Relaxed structures from a DFT study of these cases:
- an O vacancy with added 2 F near the interface of orthorhombic Hf0.5Zr0.5O2(100) on amorphous Al2O3
- an O vacancy near the interface of orthorhombic Hf0.5Zr0.5O2(100) on amorphous Al2O3

They can include metastable forms and reference structures, such as a clean host or a free molecule. Learned potentials proposed many of the starting structures, and made any amorphous part.

A periodic cell (Al54F2Hf25O180Zr25, charge +2), relaxed in HSE06:
286
Lattice="11.3069 0 0 0.0483 11.343 0 0 0 24.4208" pbc="T T T"
O 6.218 1.594 0.091
O 7.129 3.962 0.07
O 3.639 8.16 0.117
O 7.564 8.67 0.102
O 4.512 10.752 0.086
O 1.42 3.383 0.181
O 4.721 4.491 0.22
O 8.646 6.104 0.17
O 10.1 10.072 0.398
O 8.968 2.182 0.466
O 11.157 6.461 0.506
O 1.838 10.992 0.502
Zr 6.426 11.117 0.95
Zr 1.93 1.628 1.145
Zr 4.17 6.371 1.059
Zr 8.881 4.253 1.153
Zr 11.118 8.31 1.24
Hf 1.092 5.061 1.42
Hf 5.556 3.042 1.457
Hf 7.571 7.214 1.506
Hf 3.264 9.729 1.459
Hf 9.877 0.623 1.551
O 3.797 1.824 1.802
O 8.171 10.958 1.96
O 10.662 4.051 2.075
O 1.552 8.623 2.075
O 5.941 6.192 2.234
O 9.461 7.927 2.42
O 0.426 1.145 2.49
O 2.806 5.65 2.522
O 5.095 10.226 2.464
O 7.318 3.421 2.565
O 6.071 1.222 2.695
O 3.868 8.008 2.729
O 1.635 3.406 2.786
O 8.377 5.673 2.792
O 10.565 10.297 2.866
O 0.389 6.433 3.08
O 7.111 8.558 3.092
O 2.657 10.965 3.099
O 9.406 1.788 3.197
O 4.891 3.96 3.204
Zr 4.356 0.647 3.71
Zr 8.804 9.666 3.697
Zr 11.157 2.9 3.771
Zr 2.124 7.436 3.777
Zr 6.597 5.136 3.854
Hf 7.569 1.855 4.064
Hf 3.084 4.093 4.103
Hf 9.894 6.38 4.064
Hf 5.339 8.66 4.076
Hf 0.814 10.903 4.087
O 3.197 2.033 4.625
O 7.745 11.132 4.623
O 10.032 4.354 4.664
O 5.466 6.628 4.7
O 0.97 8.871 4.65
O 0.162 1.291 5.12
O 2.424 5.836 5.115
O 9.229 8.111 5.083
O 4.702 10.401 5.108
O 6.951 3.546 5.18
O 5.818 1.31 5.353
O 1.323 3.558 5.398
O 8.11 5.84 5.372
O 3.568 8.132 5.374
O 10.391 10.378 5.428
O 8.862 2.05 5.81
O 4.362 4.316 5.826
O 11.143 6.59 5.799
O 6.643 8.875 5.788
O 2.105 11.104 5.821
Zr 1.956 1.796 6.383
Zr 8.763 4.098 6.391
Zr 4.237 6.373 6.388
Zr 11.018 8.64 6.378
Zr 6.522 10.912 6.362
Hf 9.99 0.629 6.698
Hf 5.506 2.888 6.717
Hf 0.971 5.155 6.702
Hf 7.772 7.434 6.693
Hf 3.263 9.706 6.72
O 6.087 6.288 7.248
O 3.788 1.745 7.29
O 10.586 4.014 7.304
O 1.534 8.611 7.304
O 8.33 10.838 7.293
O 0.462 1.125 7.729
O 7.274 3.431 7.75
O 2.734 5.678 7.692
O 9.531 7.972 7.758
O 5.053 10.22 7.776
O 6.155 1.17 8.003
O 1.614 3.399 8.03
O 8.458 5.691 7.983
O 3.897 7.969 7.991
O 10.659 10.211 8.016
O 0.385 6.316 8.447
O 7.18 8.543 8.44
O 9.42 1.797 8.459
O 4.918 4.005 8.468
O 2.693 10.828 8.493
Zr 4.39 0.604 8.999
Zr 11.113 2.881 9.02
Zr 6.635 5.177 8.987
Zr 2.118 7.397 8.979
Zr 8.867 9.718 9.033
Hf 3.108 4.015 9.319
Hf 9.889 6.406 9.34
Hf 0.823 10.829 9.273
Hf 7.613 1.901 9.363
Hf 5.387 8.608 9.359
O 5.394 6.568 9.815
O 3.208 1.978 9.923
O 7.735 11.204 9.913
O 10.099 4.393 10.001
O 0.958 8.832 9.951
O 2.459 5.739 10.206
O 0.193 1.198 10.304
O 7.045 3.618 10.332
O 9.295 8.133 10.422
O 8.076 5.892 10.539
O 4.734 10.366 10.476
O 3.525 8.077 10.647
O 10.307 10.443 10.61
O 5.766 1.389 10.664
O 1.314 3.492 10.683
O 6.753 8.921 10.998
O 8.904 2.053 11.139
O 4.362 4.23 11.199
O 11.123 6.65 11.204
O 2.105 10.94 11.216
Zr 1.884 1.603 11.49
Zr 8.641 4.168 11.636
Zr 4.129 6.267 11.57
Zr 11.039 8.78 11.636
Zr 6.564 10.938 11.566
Hf 0.815 5.069 11.85
Hf 7.842 7.413 11.922
Hf 3.318 9.55 12.037
Hf 10.045 0.657 12.133
Hf 5.333 2.745 12.208
O 5.926 6.714 12.346
O 10.465 4.159 12.647
O 8.411 10.752 12.622
O 2.393 5.938 12.674
O 3.402 1.982 12.753
O 1.492 8.548 12.845
O 0.414 1.683 12.914
O 7.116 3.378 12.963
F 5.208 9.844 12.965
O 8.373 5.749 13.112
O 11.162 10.409 13.07
O 6.007 0.881 13.168
O 9.626 8.171 13.177
O 3.878 7.728 13.374
O 7.25 8.296 13.739
O 1.382 3.927 13.842
O 9.456 1.986 13.892
Al 10.987 3.016 13.925
Al 5.616 7.603 13.936
O 2.951 10.34 13.947
Al 2.203 7.12 13.997
Al 8.444 9.579 13.953
Al 2.881 2.941 14.145
O 4.444 3.77 14.116
Al 1.198 9.964 14.167
Al 7.943 2.719 14.356
O 0.429 6.418 14.481
Al 10.214 7.268 14.631
Al 6.246 0.393 14.837
Al 7.748 5.707 14.757
O 5.979 6.019 14.832
Al 4.517 5.096 15.227
F 1.905 8.415 15.245
O 7.538 10.55 15.201
O 2.836 5.805 15.319
O 9.601 9.655 15.346
Al 4.032 9.816 15.269
O 8.172 4.123 15.419
Al 1.046 4.96 15.398
O 6.958 1.835 15.473
O 5.231 8.492 15.472
O 10.772 8.836 15.507
O 2.289 2.288 15.578
O 10.866 3.894 15.58
O 8.952 6.668 15.691
O 0.94 11.004 15.665
O 4.917 11.306 15.794
Al 1.692 1.041 16.532
Al 9.441 3.956 16.676
O 3.192 9.91 16.792
Al 11.292 10.085 16.804
Al 8.348 10.284 16.802
O 4.491 4.844 16.973
Al 6.183 8.162 16.979
Al 7.385 1.973 17.165
O 1.245 5.245 17.221
O 9.139 2.293 17.273
O 7.91 8.634 17.287
O 6.694 6.47 17.43
Al 2.99 5.628 17.517
O 9.909 10.856 17.522
Al 4.377 11.112 17.529
O 7.391 0.264 17.688
Al 8.61 6.908 17.689
O 2.858 0.788 17.846
O 0.478 1.301 17.803
O 6.537 3.234 17.876
Al 6.003 4.856 17.916
O 3.306 7.292 17.919
O 5.392 9.41 17.921
O 9.08 5.105 17.965
Al 2.572 8.84 17.955
O 0.857 9.241 18.058
Al 10.097 1.155 18.3
O 10.397 7.184 18.295
Al 0.272 5.865 18.58
O 5.145 0.326 18.992
Al 1.686 1.101 19.209
O 3.158 5.25 19.347
Al 6.988 0.109 19.416
Al 0.072 8.3 19.414
O 1.318 6.996 19.474
Al 5.088 9.221 19.609
O 3.208 9.281 19.632
O 5.896 4.955 19.678
O 8.034 6.822 19.718
O 10.229 2.167 19.787
O 1.701 2.828 19.78
O 10.915 4.764 19.781
Al 3.171 7.014 19.884
O 8.867 0.215 19.954
Al 9.102 5.16 19.964
O 5.024 7.508 19.982
O 0.582 11.22 20.074
O 9.876 8.911 20.198
O 6.873 1.634 20.331
O 8.158 3.736 20.313
Al 3.091 3.808 20.305
O 6.478 10.043 20.344
O 4.513 2.817 20.358
Al 0.117 3.229 20.441
Al 6.373 6.46 20.365
O 2.846 0.523 20.484
Al 4.531 1.069 20.459
Al 6.325 3.39 20.492
Al 8.638 2.018 20.64
Al 10.282 10.61 20.692
Al 2.069 10.266 20.774
O 0.898 8.913 21.003
Al 8.943 7.705 21.185
O 9.367 6.003 21.573
O 3.095 7.13 21.806
O 5.059 0.282 21.97
O 2.537 4.276 21.964
O 7.771 8.728 22.042
O 0.238 2.768 22.14
O 6.491 6.252 22.094
Al 6.381 10.286 22.113
O 6.288 3.519 22.297
O 8.771 2.066 22.4
O 0.503 6.366 22.443
Al 0.295 8.12 22.448
O 2.874 10.059 22.37
O 10.317 10.567 22.434
O 5.343 8.882 22.548
Al 2.144 5.881 22.673
Al 3.655 8.525 22.824
Al 1.81 2.96 22.941
O 9.889 7.988 22.92
Al 3.687 0.127 23.103
Al 6.635 7.776 23.127
Al 10.085 6 23.315
O 2.754 1.575 23.373
Al 7.345 2.489 23.428
Al 10.206 2.474 23.429
Al 6.092 4.979 23.418
Al 8.87 9.586 23.436
O 7.462 10.87 23.409
O 10.061 4.226 23.791
Al 0.258 10.684 23.848
O 0.844 8.952 23.852
O 11.151 1.101 24.25
O 5.939 6.684 24.335
O 2.441 5.823 24.387

A periodic cell (Al54F2Hf25O180Zr25), relaxed in HSE06:
286
Lattice="11.3069 0 0 0.0483 11.343 0 0 0 24.4208" pbc="T T T"
O 7.104 3.95 0.041
O 6.185 1.593 0.084
O 3.607 8.157 0.12
O 7.542 8.661 0.114
O 4.469 10.768 0.088
O 1.379 3.373 0.169
O 4.697 4.49 0.231
O 8.617 6.092 0.175
O 10.075 10.055 0.409
O 8.985 2.18 0.517
O 11.129 6.443 0.515
O 1.802 10.976 0.511
Zr 6.406 11.11 0.934
Zr 1.907 1.621 1.129
Zr 4.144 6.374 1.067
Zr 8.858 4.236 1.153
Zr 11.102 8.293 1.237
Hf 1.071 5.051 1.425
Hf 5.534 3.04 1.463
Hf 7.553 7.203 1.513
Hf 3.245 9.728 1.459
Hf 9.865 0.612 1.559
O 3.772 1.827 1.795
O 8.146 10.958 1.96
O 10.641 4.055 2.083
O 1.535 8.613 2.075
O 5.923 6.181 2.24
O 9.447 7.92 2.427
O 0.416 1.143 2.491
O 2.791 5.645 2.529
O 5.084 10.22 2.458
O 7.299 3.417 2.558
O 6.049 1.225 2.699
O 3.855 8.006 2.732
O 1.619 3.407 2.79
O 8.361 5.667 2.801
O 10.547 10.296 2.883
O 0.378 6.43 3.085
O 7.098 8.551 3.098
O 2.647 10.957 3.104
O 9.397 1.78 3.213
O 4.876 3.955 3.209
Zr 4.343 0.644 3.717
Zr 8.787 9.661 3.706
Zr 11.144 2.898 3.778
Zr 2.112 7.437 3.785
Zr 6.583 5.136 3.867
Hf 7.558 1.852 4.07
Hf 3.071 4.094 4.113
Hf 9.882 6.379 4.072
Hf 5.328 8.662 4.083
Hf 0.803 10.905 4.099
O 3.192 2.033 4.625
O 7.737 11.131 4.626
O 10.024 4.353 4.665
O 5.455 6.632 4.699
O 0.963 8.873 4.653
O 0.157 1.295 5.122
O 2.418 5.84 5.121
O 9.224 8.114 5.09
O 4.698 10.405 5.108
O 6.946 3.545 5.177
O 5.815 1.31 5.365
O 1.324 3.559 5.409
O 8.105 5.843 5.375
O 3.564 8.138 5.377
O 10.393 10.38 5.445
O 8.854 2.049 5.814
O 4.362 4.321 5.825
O 11.139 6.591 5.803
O 6.639 8.879 5.79
O 2.103 11.109 5.823
Zr 1.954 1.8 6.403
Zr 8.76 4.1 6.402
Zr 4.236 6.382 6.403
Zr 11.019 8.643 6.398
Zr 6.52 10.916 6.382
Hf 9.987 0.635 6.715
Hf 5.499 2.893 6.734
Hf 0.972 5.161 6.721
Hf 7.776 7.441 6.708
Hf 3.263 9.713 6.735
O 6.091 6.291 7.24
O 3.783 1.752 7.298
O 10.589 4.012 7.296
O 1.538 8.614 7.303
O 8.327 10.845 7.303
O 0.462 1.131 7.725
O 7.27 3.437 7.742
O 2.74 5.689 7.697
O 9.537 7.977 7.767
O 5.053 10.229 7.777
O 6.149 1.175 8.02
O 8.465 5.698 7.977
O 3.907 7.978 7.989
O 10.661 10.22 8.028
O 1.615 3.411 8.053
O 0.393 6.318 8.449
O 7.186 8.55 8.442
O 9.418 1.802 8.459
O 4.915 4.014 8.472
O 2.694 10.835 8.496
Zr 4.394 0.607 9.036
Zr 11.113 2.889 9.04
Zr 6.651 5.189 8.996
Zr 2.132 7.404 9.002
Zr 8.877 9.722 9.065
Hf 0.827 10.829 9.298
Hf 7.616 1.901 9.385
Hf 3.117 4.018 9.359
Hf 9.901 6.404 9.363
Hf 5.397 8.624 9.383
O 5.405 6.576 9.801
O 3.206 1.981 9.949
O 0.964 8.835 9.947
O 7.748 11.206 9.94
O 10.073 4.386 9.978
O 2.479 5.755 10.222
O 0.203 1.212 10.288
O 7.064 3.635 10.309
O 9.325 8.139 10.434
O 8.089 5.919 10.532
O 4.762 10.376 10.467
O 3.544 8.096 10.625
O 10.307 10.447 10.616
O 5.78 1.393 10.684
O 1.311 3.513 10.715
O 6.784 8.929 11.009
O 8.892 2.047 11.135
O 4.378 4.225 11.202
O 11.135 6.633 11.201
O 2.117 10.953 11.22
Zr 1.854 1.609 11.526
Zr 8.624 4.184 11.649
Zr 4.176 6.288 11.573
Zr 6.572 10.931 11.609
Zr 11.056 8.772 11.678
Hf 0.83 5.077 11.919
Hf 7.911 7.437 11.967
Hf 3.29 9.524 12.086
Hf 9.992 0.646 12.16
Hf 5.304 2.732 12.253
O 5.995 6.714 12.322
O 10.449 4.142 12.624
O 2.465 5.884 12.716
O 8.414 10.734 12.701
O 3.362 1.998 12.79
O 1.542 8.49 12.796
O 0.361 1.674 12.916
O 7.104 3.357 12.946
F 5.193 9.854 12.949
O 11.178 10.439 13.022
O 8.371 5.737 13.082
O 5.97 0.875 13.193
O 9.699 8.207 13.221
O 3.955 7.697 13.255
O 1.344 3.903 13.814
O 7.31 8.273 13.785
O 9.402 1.997 13.905
Al 10.943 3.014 13.924
Al 5.66 7.588 13.93
Al 2.203 7.126 13.977
O 2.878 10.277 13.996
O 4.5 3.738 14.112
Al 8.493 9.583 14.117
Al 2.88 3.005 14.175
Al 1.103 10.084 14.245
Al 7.885 2.731 14.383
O 0.486 6.42 14.471
Al 7.85 5.806 14.759
O 6.025 6.006 14.817
Al 6.153 0.372 14.877
Al 10.431 7.662 14.86
O 7.482 10.586 15.238
Al 4.589 5.046 15.253
F 2.791 8.07 15.342
O 0.472 8.787 15.295
Al 3.897 9.623 15.345
O 8.14 4.172 15.399
Al 1.027 4.952 15.399
O 2.848 5.563 15.394
O 6.867 1.853 15.497
O 5.296 8.48 15.46
O 2.323 2.395 15.637
O 10.84 3.892 15.564
O 9.557 9.405 15.573
O 9.089 6.708 15.725
O 0.807 11.226 15.655
O 4.818 11.222 15.787
Al 1.654 1.135 16.542
Al 11.127 9.963 16.53
Al 9.408 4.006 16.641
O 3.061 9.939 16.849
Al 8.377 10.256 16.791
O 4.552 4.85 17.005
Al 6.181 8.172 16.987
Al 7.355 1.953 17.183
O 9.104 2.334 17.192
O 1.183 5.242 17.235
Al 2.967 5.593 17.434
O 6.711 6.47 17.408
O 7.863 8.65 17.399
O 9.929 10.939 17.489
Al 4.289 11.101 17.512
O 7.409 0.261 17.731
Al 8.598 6.916 17.655
O 0.504 1.531 17.827
O 2.825 0.835 17.852
Al 6.054 4.857 17.925
O 3.195 7.266 17.922
Al 2.402 8.804 17.921
O 5.301 9.377 17.896
O 6.535 3.207 17.958
O 8.984 5.088 17.974
O 0.692 9.231 17.996
Al 10.143 1.236 18.136
O 10.339 7.132 18.324
Al 0.242 5.836 18.61
O 5.1 0.292 18.966
Al 1.667 1.11 19.213
O 3.09 5.226 19.327
Al 6.941 0.048 19.432
Al 11.301 8.308 19.379
O 1.239 6.995 19.51
O 3.105 9.245 19.611
Al 4.976 9.199 19.57
O 5.871 4.964 19.68
O 10.118 2.054 19.755
O 10.842 4.697 19.763
O 7.97 6.807 19.756
Al 3.094 6.995 19.842
O 1.644 2.802 19.863
Al 9.032 5.131 19.957
O 4.943 7.491 19.98
O 0.546 11.231 20.071
O 8.689 0.106 20.179
O 9.82 8.893 20.205
O 6.764 1.605 20.341
O 4.455 2.813 20.336
O 8.118 3.683 20.332
Al 3.033 3.805 20.309
O 6.36 9.989 20.341
Al 4.524 1.061 20.438
Al 11.317 3.145 20.413
Al 6.273 3.376 20.44
Al 6.308 6.472 20.377
O 2.832 0.5 20.482
Al 8.547 1.927 20.658
Al 10.229 10.6 20.692
Al 2.018 10.257 20.755
O 0.831 8.925 21
Al 8.889 7.683 21.173
O 9.329 5.981 21.573
O 3.044 7.118 21.811
O 5.029 0.281 21.976
O 2.492 4.265 21.982
O 7.731 8.722 22.049
O 0.149 2.732 22.131
O 6.434 6.259 22.107
Al 6.343 10.264 22.1
O 6.2 3.535 22.267
O 8.69 2.054 22.427
Al 0.249 8.113 22.433
O 2.834 10.044 22.362
O 10.297 10.54 22.446
O 0.462 6.355 22.455
O 5.303 8.876 22.584
Al 2.105 5.871 22.68
Al 3.61 8.51 22.818
Al 1.734 2.937 22.915
O 9.848 7.968 22.928
Al 3.647 0.117 23.081
Al 6.6 7.777 23.142
Al 10.05 5.986 23.306
O 2.691 1.557 23.361
Al 7.231 2.503 23.365
Al 10.142 2.454 23.442
Al 6.048 4.984 23.414
Al 8.844 9.573 23.431
O 7.417 10.849 23.416
O 10.025 4.213 23.791
O 0.812 8.928 23.849
Al 0.228 10.664 23.846
O 11.121 1.081 24.246
O 2.416 5.82 24.396
O 5.914 6.682 24.352

A periodic cell (Al54F2Hf25O180Zr25), relaxed in HSE06:
286
Lattice="11.3069 0 0 0.0483 11.343 0 0 0 24.4208" pbc="T T T"
O 7.109 3.96 0.045
O 6.203 1.594 0.091
O 3.619 8.179 0.112
O 7.525 8.682 0.113
O 4.479 10.79 0.096
O 1.379 3.39 0.172
O 4.701 4.495 0.23
O 8.623 6.103 0.171
O 10.075 10.068 0.401
O 8.991 2.184 0.509
O 11.13 6.453 0.525
O 1.799 10.985 0.533
Zr 6.419 11.1 0.922
Zr 1.913 1.635 1.128
Zr 8.868 4.244 1.146
Zr 4.144 6.387 1.051
Zr 11.106 8.309 1.229
Hf 1.076 5.063 1.418
Hf 9.875 0.613 1.55
Hf 5.54 3.041 1.459
Hf 7.554 7.209 1.5
Hf 3.248 9.734 1.453
O 3.778 1.83 1.805
O 8.156 10.961 1.965
O 10.646 4.057 2.085
O 1.541 8.61 2.075
O 5.929 6.184 2.233
O 9.451 7.923 2.422
O 0.421 1.144 2.491
O 2.8 5.646 2.521
O 5.091 10.216 2.458
O 7.308 3.415 2.554
O 6.057 1.222 2.701
O 3.861 8.005 2.729
O 1.627 3.405 2.786
O 8.368 5.67 2.796
O 10.56 10.291 2.878
O 0.386 6.423 3.095
O 7.105 8.55 3.099
O 2.657 10.95 3.118
O 9.405 1.778 3.211
O 4.887 3.954 3.209
Zr 4.354 0.637 3.714
Zr 8.796 9.657 3.696
Zr 11.152 2.893 3.771
Zr 2.12 7.431 3.779
Zr 6.592 5.132 3.855
Hf 7.565 1.845 4.062
Hf 3.079 4.088 4.104
Hf 9.888 6.374 4.065
Hf 5.333 8.657 4.077
Hf 0.812 10.898 4.096
O 3.204 2.027 4.631
O 7.747 11.122 4.631
O 10.034 4.349 4.668
O 5.462 6.625 4.696
O 0.972 8.866 4.658
O 0.168 1.286 5.121
O 2.427 5.83 5.11
O 9.233 8.108 5.089
O 4.709 10.396 5.113
O 6.957 3.537 5.17
O 5.824 1.299 5.367
O 1.33 3.55 5.404
O 8.112 5.837 5.374
O 3.569 8.13 5.379
O 10.403 10.372 5.447
O 8.865 2.038 5.815
O 4.37 4.31 5.825
O 11.144 6.585 5.807
O 6.646 8.867 5.795
O 2.113 11.098 5.831
Zr 1.964 1.79 6.397
Zr 8.77 4.089 6.394
Zr 4.245 6.369 6.394
Zr 11.027 8.633 6.394
Zr 6.532 10.903 6.378
Hf 9.995 0.623 6.712
Hf 5.509 2.88 6.725
Hf 0.975 5.149 6.709
Hf 7.785 7.43 6.702
Hf 3.271 9.701 6.736
O 6.102 6.28 7.239
O 3.792 1.741 7.311
O 10.597 3.995 7.303
O 1.543 8.61 7.316
O 8.336 10.83 7.312
O 0.47 1.116 7.723
O 7.278 3.421 7.733
O 2.739 5.679 7.672
O 9.545 7.964 7.773
O 5.064 10.211 7.785
O 6.16 1.158 8.022
O 1.629 3.39 8.043
O 8.48 5.68 7.977
O 3.916 7.961 7.993
O 10.666 10.203 8.038
O 9.428 1.787 8.465
O 4.929 4.001 8.468
O 0.401 6.303 8.451
O 7.196 8.532 8.451
O 2.706 10.816 8.51
Zr 4.409 0.584 9.037
Zr 11.129 2.864 9.031
Zr 6.665 5.171 8.984
Zr 2.142 7.376 8.994
Zr 8.885 9.702 9.068
Hf 3.134 3.977 9.343
Hf 0.837 10.795 9.301
Hf 7.626 1.877 9.382
Hf 9.91 6.392 9.363
Hf 5.405 8.599 9.383
O 5.415 6.553 9.803
O 7.76 11.184 9.95
O 3.224 1.95 9.965
O 10.118 4.379 10.004
O 0.985 8.808 9.974
O 2.514 5.717 10.183
O 0.219 1.18 10.285
O 7.091 3.615 10.291
O 9.333 8.122 10.449
O 8.098 5.901 10.528
O 4.764 10.348 10.484
O 3.547 8.059 10.635
O 10.327 10.419 10.638
O 5.793 1.369 10.695
O 1.322 3.471 10.695
O 6.791 8.908 11.014
O 8.906 2.022 11.142
O 4.4 4.188 11.207
O 11.142 6.621 11.206
O 2.119 10.914 11.247
Zr 1.864 1.575 11.528
Zr 8.62 4.163 11.643
Zr 4.181 6.242 11.561
Zr 6.58 10.901 11.612
Zr 11.067 8.745 11.699
Hf 0.79 5.019 11.878
Hf 7.915 7.412 11.968
Hf 3.289 9.48 12.082
Hf 10.001 0.621 12.163
Hf 5.299 2.694 12.274
O 5.995 6.712 12.315
O 10.43 4.116 12.641
O 2.423 5.846 12.646
O 8.427 10.699 12.701
O 3.353 1.984 12.81
O 0.366 1.649 12.911
O 7.109 3.324 12.938
O 1.537 8.471 12.874
F 5.189 9.788 12.972
O 8.36 5.716 13.078
O 11.176 10.4 13.075
O 5.961 0.826 13.202
O 3.94 7.621 13.277
O 9.736 8.18 13.263
O 1.323 3.888 13.8
O 7.33 8.243 13.793
O 9.415 1.967 13.912
Al 10.946 2.986 13.933
Al 5.664 7.57 13.926
Al 2.229 7.015 13.961
O 2.905 10.261 13.994
O 4.508 3.715 14.126
Al 8.528 9.548 14.113
Al 2.871 3.012 14.182
Al 1.135 10.063 14.264
Al 7.915 2.737 14.379
O 0.49 6.436 14.541
Al 7.85 5.81 14.762
O 6.019 5.995 14.817
Al 6.205 0.373 14.89
Al 10.446 7.657 14.93
O 7.525 10.565 15.229
Al 4.573 5.043 15.253
O 2.827 5.532 15.297
Al 4.024 9.747 15.295
O 8.158 4.175 15.389
Al 1.021 4.921 15.414
F 2.803 7.965 15.37
O 5.308 8.497 15.444
O 6.907 1.85 15.48
O 0.617 8.767 15.503
O 2.301 2.406 15.644
O 10.837 3.868 15.574
O 9.631 9.378 15.564
O 0.78 11.241 15.633
O 9.083 6.708 15.735
O 4.871 11.26 15.825
Al 1.637 1.136 16.547
Al 11.073 10.049 16.564
Al 9.403 4.006 16.654
O 3.045 9.914 16.732
Al 8.349 10.268 16.808
O 4.51 4.906 17.01
Al 6.161 8.182 17.004
Al 2.022 8.555 16.98
Al 7.341 1.961 17.179
O 9.086 2.346 17.226
O 1.177 5.233 17.243
O 6.7 6.479 17.398
O 7.851 8.66 17.387
Al 2.943 5.602 17.527
O 9.877 10.986 17.481
Al 4.239 11.02 17.554
O 7.366 0.264 17.713
Al 8.591 6.918 17.67
O 2.788 0.778 17.85
O 0.483 1.534 17.823
O 2.967 7.334 17.821
O 6.497 3.229 17.881
Al 6.029 4.874 17.919
O 0.668 9.248 17.943
O 5.266 9.393 17.895
O 8.981 5.093 17.977
Al 10.125 1.259 18.18
O 10.344 7.152 18.278
Al 0.219 5.846 18.624
O 5.073 0.298 18.973
Al 1.65 1.112 19.218
O 3.093 5.321 19.34
Al 6.918 0.063 19.422
Al 11.332 8.34 19.354
O 1.173 6.981 19.571
Al 4.973 9.189 19.593
O 5.883 4.944 19.673
O 7.976 6.804 19.739
O 10.135 2.084 19.782
O 1.658 2.84 19.832
O 10.823 4.705 19.77
Al 3.018 7.232 19.778
O 4.972 7.454 19.854
O 3.212 9.183 19.877
Al 9.021 5.13 19.964
O 0.537 11.236 20.048
O 8.708 0.131 20.13
O 9.821 8.898 20.178
O 6.766 1.615 20.33
O 4.445 2.836 20.337
O 8.108 3.683 20.33
Al 3.041 3.869 20.294
O 6.38 9.995 20.33
Al 4.494 1.077 20.434
Al 0.033 3.172 20.422
Al 6.299 6.465 20.355
O 2.808 0.527 20.493
Al 6.266 3.377 20.465
Al 8.552 1.937 20.655
Al 10.239 10.6 20.682
Al 2.052 10.249 20.759
O 0.812 8.963 21.003
Al 8.894 7.692 21.158
O 9.314 5.987 21.576
O 3.03 7.167 21.825
O 5.02 0.297 21.968
O 2.502 4.293 21.977
O 7.731 8.719 22.044
O 0.175 2.75 22.135
O 6.409 6.265 22.091
Al 6.333 10.282 22.084
O 6.207 3.531 22.281
O 8.702 2.06 22.424
Al 0.256 8.116 22.422
O 2.779 10.105 22.433
O 10.283 10.556 22.439
O 0.457 6.357 22.465
O 5.292 8.896 22.562
Al 2.116 5.904 22.663
Al 3.588 8.558 22.801
Al 1.758 2.968 22.919
O 9.852 7.98 22.918
Al 3.65 0.147 23.093
Al 6.583 7.789 23.122
Al 10.052 5.997 23.299
O 2.713 1.593 23.389
Al 7.253 2.506 23.378
Al 10.159 2.462 23.434
Al 6.049 4.989 23.41
Al 8.844 9.581 23.414
O 7.415 10.86 23.398
O 10.028 4.221 23.788
O 0.804 8.931 23.849
Al 0.237 10.671 23.831
O 11.131 1.088 24.239
O 5.922 6.688 24.345
O 2.419 5.834 24.39
